Simulation summary

| crystal | system | method | length of the new Si-Si bond in the product [Å] | length of the new H-Si bond in the product [Å] |
|---|---|---|---|---|
| clean strained Si(001)-(2×1), ε∥ = +3.0% | reaction SiH3CH3(g) → SiH2CH3* + H* (dissociative adsorption) at the two atoms of one dimer (bare Si and bare Si), 2.51 nm² cell | r2SCAN+rVV10 | 2.35 | 1.49 |